Simulation summary

r²SCAN run on perovskite potassium nickel trifluoride finished: E_form = -2.66 eV per atom